Computed values

r²SCAN+rVV10 run on Al3LuC3 (P63/mmc) finished: net moment = 0.00 μB per atom
r2SCAN meta-GGA run on Zr5Ga3 (P63/mcm) finished: net moment = 0.15 μB per atom
r2SCAN meta-GGA run on BaAu2Se2 (I41/amd) finished: net moment = 0.00 μB per atom
r²SCAN+rVV10 run on Na3Ge2Cl7 (P1) finished: net moment = 0.00 μB per atom
r2SCAN meta-GGA run on Rh2GaAs (Pmc21) finished: net moment = 0.00 μB per atom
optB86b-vdW run on HfPtPdS6 (P312) finished: net moment = 0.00 μB per atom
r2SCAN meta-GGA run on tungsten digermanide (WGe2) (I4/mmm) finished: net moment = 0.00 μB per atom
r²SCAN+rVV10 run on niobium diarsenide (NbAs2) (C2/m) finished: net moment = 0.00 μB per atom
r2SCAN meta-GGA run on Sm3BO3S3 (P-1) (remark: 4f moments left out) finished: net moment = 0.00 μB per atom
r2SCAN meta-GGA run on BeSi2O5 (P2/c) finished: net moment = 0.00 μB per atom
DFT (PBE) run on TiV3Mn4As4 (P-43m) finished: net moment = 0.39 μB per atom
r²SCAN+rVV10 run on barium iodide (BaI2) (Pmn21) finished: net moment = 0.00 μB per atom
r²SCAN+D4 run on WSb2O6 (Fmm2) finished: net moment = 0.00 μB per atom
r2SCAN meta-GGA run on NaB2P2 (Pmm2) finished: net moment = 0.00 μB per atom
r²SCAN+rVV10 run on SnTiTe (P4/nmm) (remark: the magnetic order is undecided) finished: net moment = 0.06 μB per atom
HSE06 hybrid DFT run on ordered In0.5Al0.5N (I-42d) finished: net moment = 0.00 μB per atom